{"compound": "NaInSn3Se2S6", "space_group": "P-3m1, #164", "method": "r2SCAN+rVV10", "net spin moment [μB/atom]": 0.00}
{"compound": "YCuTe2", "space_group": "R3m, #160", "method": "HSE06+D3", "net spin moment [μB/atom]": 0.00}
{"compound": "Sc17RuMo2SbO36", "space_group": "P1, #1", "method": "DFT (r2SCAN)", "net spin moment [μB/atom]": 0.00}
{"compound": "Ti6Ta3Pb4C6Sb2", "space_group": "C2/m, #12", "method": "DFT (r2SCAN)", "net spin moment [μB/atom]": 0.00}
{"compound": "Ca6MgRh2", "space_group": "Immm, #71", "method": "r2SCAN+rVV10", "remark": "the magnetic order is undecided", "net spin moment [μB/atom]": 0.06}
{"compound": "Hg10GeTcSe4S8", "space_group": "Pc", "method": "r2SCAN+rVV10", "net spin moment [μB/atom]": 0.00}
{"compound": "Ni2ZrSb", "space_group": "P6_3/mmc, #194", "method": "DFT (r2SCAN)", "net spin moment [μB/atom]": 0.00}
{"compound": "Y2O2S", "space_group": "Immm", "method": "DFT (r2SCAN)", "net spin moment [μB/atom]": 0.00}
{"compound": "tellurium(VI) oxide (TeO3)", "space_group": "Pnma, #62", "method": "DFT (r2SCAN)", "net spin moment [μB/atom]": 0.00}
{"compound": "Ta2Au2N", "space_group": "P-3m1, #164", "method": "DFT (r2SCAN)", "net spin moment [μB/atom]": 0.00}
{"compound": "Zn5Ga16Si3As24", "space_group": "P2", "method": "DFT (r2SCAN)", "net spin moment [μB/atom]": 0.00}
{"compound": "NaIn2Ga", "space_group": "Pnma", "method": "r2SCAN+rVV10", "net spin moment [μB/atom]": 0.00}
{"compound": "CsLuAu2Sb2", "space_group": "P63/mmc", "method": "DFT (PBEsol)", "net spin moment [μB/atom]": 0.00}
{"compound": "La2BiInN2", "space_group": "R3m, #160", "method": "hybrid DFT (HSE06)", "net spin moment [μB/atom]": 0.00}
{"compound": "ziesite (copper divanadate)", "method": "r2SCAN+U+rVV10", "net spin moment [μB/atom]": 0.00}
{"compound": "Pt6AlSi2", "space_group": "P-62m", "method": "DFT (r2SCAN)", "net spin moment [μB/atom]": 0.00}
{"compound": "titanium diphosphate (TiP2O7)", "space_group": "P-1, #2", "method": "r2SCAN+rVV10", "net spin moment [μB/atom]": 0.00}
{"compound": "α-magnesium pyrovanadate", "method": "DFT (r2SCAN)", "net spin moment [μB/atom]": 0.00}
{"compound": "Ba2Sr2HfZr3O12", "space_group": "Pm, #6", "method": "DFT (r2SCAN)", "net spin moment [μB/atom]": 0.00}
{"compound": "NaLa6O9", "space_group": "R-3m", "method": "DFT (r2SCAN)", "net spin moment [μB/atom]": 0.00}
{"compound": "NaLi2Ti4Ga5", "space_group": "P4/nmm", "method": "r2SCAN+rVV10", "net spin moment [μB/atom]": 0.00}
{"compound": "Cs3CaSn2Br9", "space_group": "P-3c1, #165", "method": "r2SCAN+rVV10", "net spin moment [μB/atom]": 0.00}
{"compound": "NiPb2", "space_group": "I4/mcm, #140", "method": "DFT (r2SCAN)", "net spin moment [μB/atom]": 0.00}
{"compound": "hexagonal molybdenum(IV) telluride", "method": "r2SCAN+D4", "net spin moment [μB/atom]": 0.00}